Simulation summary

## Hf3TiN5 (Cmc21)
r2SCAN results
magnetic moment per atom: 0.00 μ_B/atom

## orthorhombic Zn4InP5 (Cmc2_1)
r2SCAN+rVV10 results
average volume per atom: 18.3 Å^3/atom

## MgCuZn3 (R-3m)
r2SCAN results
average volume per atom: 14.8 Å^3/atom

## Co2Ni (Fd-3m)
r2SCAN results
average volume per atom: 11.3 Å^3/atom

## cubic Ba2BiNbO6 (Fm-3m), (110) facet
r2SCAN results
γ_surf: 0.71 J/m2

## Cu4O3 (I41/amd)
r2SCAN+U results
modulus of elasticity in shear: 21 GPa
E: 61 GPa

## tetragonal NaCu2O4 (I4_1/a)
r2SCAN results
magnetic moment per atom: 0.14 μ_B/atom

## trigonal Nd2NiHfAs2F4 (P3m1), (0001) facet, without spin polarization
r2SCAN results
remark: may be polar
γ_surf: 1.67 J/m2

## orthorhombic HgTeO2F2 (Cmcm), (111) facet
r2SCAN results
γ_surf: 0.35 J/m2

## rhombohedral Sb2Se2S (R-3m)
r2SCAN+D4 results
magnetic moment per atom: 0.00 μ_B/atom

## orthorhombic Al3B8 (Immm)
r2SCAN results
enthalpy of formation: 0.01 eV atom⁻¹

## Mn2Te2Se (C2/c)
r2SCAN+rVV10 results
magnetic moment per atom: 0.00 μ_B/atom

## monoclinic MgVCrCuZnSn (Cm)
r2SCAN results
crystallographic density D_x: 6.50 g/cm3
E_hull (compound itself excluded from the hull): 124 meV/atom
cohesive energy: 3.11 eV atom⁻¹
density of states at the Fermi level: 0.21 per eV per atom

## TiV2O6 (Pmn21)
r2SCAN+U results
crystallographic density D_x: 4.51 g/cm3
E_hull (compound itself excluded from the hull): 10 meV/atom

## rhombohedral Fe3GaO6 (R-3m)
r2SCAN+U results
average volume per atom: 10.6 Å^3/atom

## CoInTeO5 (P1)
r2SCAN+U+rVV10 results
calculated energy band gap: 1.94 eV